Calculated properties

Q: What does r2SCAN+rVV10 give for orthorhombic Ba3MgO4 (#62)?
A: The volumetric mass density is 5.83 g cm⁻³ and the crystal binding energy relative to isolated atoms is 5.26 eV atom⁻¹.